r²SCAN gives Co1 La1 (space group Cmcm, #63) a theoretical band gap of 0.00 eV.
HSE06@PBE gives Cd2 S2 Se1 Zn1 (space group P3m1, #156) a theoretical band gap of 1.57 eV.
HSE06 predicts that Al1 Ge1 Ta4 (space group I422, #97) has a theoretical band gap of 0.00 eV.
HSE06 predicts that Cr1 N4 Nb2 Ta1 (space group R3m, #160) has a theoretical band gap of 0.00 eV.